DFT results

[HSE06] AgBaNaSe4V in I-4, no. 82: E_f = -1.15 eV per atom
[PBEsol] Co3In3Pd2 in P-62m, no. 189: D(E) averaged from about 0.2 eV below to about 0.2 eV above E_F = 1.018 states/eV per atom, spin polarisation in the vicinity of the Fermi level = -70.70 %, maximum spin magnetic moment on a single atom = 1.328 μ_B